DFT results

| compound | symmetry | case | functional | remark | result | experiment |
|---|---|---|---|---|---|---|
| CuMnGaS3 | P1, No. 1 | - | PBEsol | - | calculated largest energy gap near the Fermi level 0.892 eV; calculated occupied-unoccupied gap 0.892 eV | - |
| ZrW2MoN2 | P4mm, No. 99 | (110) surface plane, 4.3 Å thick layer | HSE12+SOC | - | calculated energy band gap 0.00 eV | - |
| Y2RuAgC | P4/mmm, No. 123 | cadmium substituting for silver, site fraction 1/6 | r2SCAN+SOC | - | electronic DOS in a window of about ±0.4 eV centered on the Fermi energy 0.419 states/eV per atom | - |
| Rh3Co2Al5 | P2/m, No. 10 | - | LDA | - | electronic DOS in a window of about ±0.4 eV centered on the Fermi energy 0.399 states/eV per atom | - |
| SiN2 | Pa-3, No. 205 | (110) surface plane, 7.9 Å thick layer | BEEF-vdW | - | E_vac − E_CBM 5.14 eV | - |
| Si2CGe | Pmc2_1, No. 26 | neutral carbon vacancy (site 2 of 2), 32 atoms per supercell | r2SCAN+SOC | - | electronic DOS in a window of about ±0.4 eV centered on the Fermi energy 0.149 states/eV per atom | - |
| TiS2I2 | - | Sb substituting for S (site 1 of 2) in a sheet, 1 in 12 | vdW-DF-C09 | doubtful | ionization potential (IP) 5.14 eV | - |
| WPt2 | Cmcm | (001) surface, 9.0 Å film | PBEsol | - | surface formation energy 2.34 J/m² | - |
| Mo3B2 | P4/mbm | Y substituting for Mo (12-fold site), 8.33% Y | PBEsol | - | electronic DOS in a window of about ±0.4 eV centered on the Fermi energy 0.531 states/eV per atom | - |
| W2Mn4GeSi | P4/mmm | - | r2SCAN | - | lattice constant a 4.170 angstrom; c-axis lattice parameter 5.643 angstrom; theoretical density 11.65 g/cc; nearest-neighbor distance averaged over all atoms 2.508 angstrom; average distance from Mn to its 14 nearest neighbors 2.684 angstrom | - |
| RbAg3Se2 | P-3m1, No. 164 | chlorine substituting for selenium, site fraction 1/12 | PBEsol | - | energy of substitution 0.73 eV | - |
| Ni7PtCu | Fmm2, No. 42 | - | r2SCAN | - | magnetization M 0.60 μB/atom | - |
| MgLaCuAsP | Cm, No. 8 | - | PET-MAD-S 1.6 (machine-learned potential) | - | aggregate shear-wave velocity VS 2.847 km s⁻¹; elastic Debye temperature θD 338.6 K | - |
| ordered PbS0.4Se0.6 | Immm, No. 71 | - | r2SCAN | - | cell volume per atom 28.3 Å³ per atom | - |
| Ge15C | P1, No. 1 | neutral germanium vacancy (site 3 of 15), 32 atoms per supercell | HSE06 | - | electronic DOS in a window of about ±0.4 eV centered on the Fermi energy 0.136 states/eV per atom | - |
| RhCoNiAl3 | P4mm, No. 99 | (110) surface plane, 6.2 Å thick layer | PBEsol | - | workfunction 4.89 eV | - |
| FeF2 | Pbcn | - | PBEsol | not the ground state | magnetization M 1.33 μB/atom | FeF2 (amorphous): saturation moment per atom 1.3 μB (film, approximate; saturated at high field, below 21 K, magnetization) |
| In5GaP5As | Pmm2, No. 25 | neutral phosphorus vacancy (site 4 of 5), 24 atoms per supercell, pure elements as reference | MACE-MPA-0 (machine-learned potential) | - | formation energy 2.11 eV | - |
| IrCo | P-3m1, No. 164 | (10-10) surface plane, 9.2 Å thick layer | TM | - | electronic DOS in a window of about ±0.2 eV centered on the Fermi energy 1.249 states/eV per atom; spin polarisation of the electronic states near the Fermi level -15.45 %; highest spin magnetic moment among all atomic sites 1.931 μB | - |
| NaInSe2 | R-3m | Pb substituting for In, 1 in 7 | r2SCAN | - | energy of substitution 1.19 eV | - |
| Rh5Co | P-3m1, No. 164 | (10-10) surface plane, 9.2 Å thick layer | r2SCAN | - | nearest-neighbor distance averaged over all atoms 2.562 angstrom; geometric slab thickness excluding atomic radii 8.346 angstrom; minimum distance between any two atoms 2.463 angstrom | - |
| ScCuSnSe2Te | Cmcm | Tl substituting for Sn, 1 in 6 | HSE06 | - | electronic DOS in a window of about ±0.4 eV centered on the Fermi energy 0.125 states/eV per atom | - |
| ordered Ga1.5Al0.5NP | P1, No. 1 | - | r2SCAN | - | calculated occupied-unoccupied gap 0.000 eV | - |
| rubidium copper trichloride | I4/mmm, No. 139 | - | HSE12s | doubtful: the cells may be in different spin or electronic states, so their differences needn't come from the stated change | calculated largest energy gap near the Fermi level 3.730 eV | - |
| NiC4N2H8O4 | C2/m, No. 12 | fluorine substituting for oxygen, site fraction 1/8 | rVV10 | doubtful: the cell isn't fully relaxed | energy of substitution 1.31 eV | - |
| KAgRuF6 | P312, No. 149 | neutral helium at an interstitial site, 27 atoms per supercell | HSE06 | - | total spin magnetic moment of the cell 6 μB | - |
| Cu2Sb-type manganese aluminum germanide | P4/nmm, No. 129 | cobalt substituting for aluminum, 12.5% Co doping | HSE06 | - | electronic DOS in a window of about ±0.4 eV centered on the Fermi energy 0.259 states/eV per atom; spin polarisation of the electronic states near the Fermi level -10.83 %; total spin magnetic moment of the cell 30.55 μB; highest spin magnetic moment among all atomic sites 3.877 μB | - |
| MgCuAs | P3m1, No. 156 | (11-20) surface plane, 6.2 Å thick layer | HSE06 | - | calculated energy band gap 0.75 eV | - |
| Cu2Si | P-62m | (10-10) surface, 4.0 Å film | r2SCAN | - | nearest-neighbor distance averaged over all atoms 2.418 angstrom; geometric slab thickness excluding atomic radii 2.247 angstrom; minimum distance between any two atoms 2.356 angstrom | - |
| TiAsS4 | P2/m | - | HSE06+D3(BJ) | - | calculated energy band gap 0.00 eV | - |
| ordered ZrS0.2Se1.8 | Cm, No. 8 | - | HSE06+D3(BJ) | - | calculated energy band gap 0.98 eV | - |
| K2MgC2O6 | R-3m, No. 166 | neutral oxygen vacancy, 33 atoms per supercell, pure elements as reference | HSE06 | doubtful: it includes the strain energy of another functional's geometry | formation energy 5.04 eV | - |